Simulation summary

r²SCAN run on Hf3CBi (space group #63) finished: atomic volume = 18.8 A^3/atom
r²SCAN+rVV10 run on Bi4Te3Se3 (space group R3m) finished: theoretical density = 7.56 g/cc, ΔE vs. competing phases = 1 meV per atom, atomization energy per atom = 2.95 eV/atom